{"compound": "CsKCd2SPo2", "space_group": "Cm", "system": "+3.6% biaxial strain in the (001) plane, other dimensions held", "method": "GGA-PBEsol", "total energy per atom referenced to zero strain [meV atom⁻¹]": 10.89, "avg. in-plane stress (+ = tension) [GPa]": 1.228}
{"compound": "MgAgF4", "space_group": "P21/c", "method": "r2SCAN meta-GGA", "N(E) within ~0.4 eV of E_F [states/eV per atom]": 0.301}
{"compound": "MgSr2Zn", "space_group": "Fm-3m", "method": "MS0", "atomic volume [Å³ per atom]": 33.6}
{"compound": "CaClBr", "space_group": "P21/m", "method": "r2SCAN meta-GGA", "largest normal-mode wavenumber at the simulation cell's Brillouin-zone center [cm^-1]": 236.4}
{"compound": "Cd4SSeTe2", "space_group": "Amm2", "method": "GGA-PBEsol", "conduction-band effective mass [m₀]": 0.05}
{"compound": "Mg2HgZnSe4", "space_group": "I-42m", "method": "HSE06 hybrid DFT", "lattice constant a [angstrom]": 5.965, "lattice parameter c [angstrom]": 11.79, "ρ_calc [g/cm³]": 4.992, "⟨d_NN⟩ [angstrom]": 2.525}
{"compound": "Ti3Cu2", "space_group": "I4/mmm", "method": "SevenNet-0 (machine-learned potential)", "lowest zone-center optical phonon frequency (negative if imaginary) [cm^-1]": 129.7}
{"compound": "MgCd2S3", "space_group": "I-4m2", "method": "r2SCAN meta-GGA", "remark": "without LO-TO splitting", "highest phonon wavenumber at q = 0 (without LO–TO splitting) [cm^-1]": 352}
{"compound": "Cu2P", "space_group": "Fm-3m", "method": "GGA-PBEsol", "N(E) within ~0.2 eV of E_F [states/eV per atom]": 0.383, "average band velocity magnitude at E_F [10⁵ m/s]": 7.931, "G_Hill [GPa]": 51.20, "polycrystalline Young's modulus (Hill) [GPa]": 136.8, "elastic stiffness coefficient c11 [GPa]": 191.2, "elastic stiffness coefficient c12 [GPa]": 113.3}
{"compound": "SnGeSi6", "space_group": "Pmm2", "system": "at 3 GPa", "method": "HSE06 hybrid DFT", "distance from germanium to the furthest atom in its first coordination sphere [angstrom]": 2.389, "volume change [%]": -3.219}
{"compound": "K3Au3P2", "space_group": "R-3m", "method": "MACE-MPA-0 (machine-learned potential)", "remark": "doubtful: it relaxed to a cell whose proportions differ from the given one's by over 8%; without LO-TO splitting", "highest phonon wavenumber at q = 0 (without LO–TO splitting) [cm^-1]": 306}
{"compound": "Nb2Cu", "space_group": "I4/mcm", "method": "r2SCAN+rVV10", "atomic volume [Å³ per atom]": 15.9}
{"compound": "CaLa2Zn3", "space_group": "P4/mmm", "method": "r2SCAN+SOC", "ΔH_f [eV atom⁻¹]": -0.30}
{"compound": "Mg2Cu3Zn3", "space_group": "Amm2", "method": "GGA-PBEsol", "N(E) within ~0.2 eV of E_F [states/eV per atom]": 0.219}
{"compound": "HfCo3B", "space_group": "Pm-3m", "method": "rSCAN", "atomic volume [Å³ per atom]": 11.2}
{"compound": "Li3UO4", "space_group": "I4/mmm", "system": "+3% uniaxial strain along [100]", "method": "r2SCAN meta-GGA", "remark": "doubtful; without LO-TO splitting", "highest phonon wavenumber at q = 0 (without LO–TO splitting) [cm^-1]": 611}